First-principles data

According to PBEsol, V2GaN (P63/mmc) has an incompressibility of 190 GPa.
At the r²SCAN level, VNbO₄ (Pbcn) shows an incompressibility of 230 GPa.
At the r²SCAN level, Ni₂Sc₇Te₂ (Imm2) shows an incompressibility of 77 GPa.
According to r²SCAN, SnMgGd (I4/mmm) has an incompressibility of 60 GPa.
At the PBEsol level, PtTh (Cmcm) shows an incompressibility of 136 GPa.
At the r²SCAN level, ZrCu₂Li₂Se₄ (I-42m) shows an incompressibility of 32 GPa.
At the r²SCAN level, CoMnB (Fmmm) shows an incompressibility of 201 GPa.
At the r²SCAN level, Ba3NiSb2O9 (P-3m1) shows an incompressibility of 142 GPa.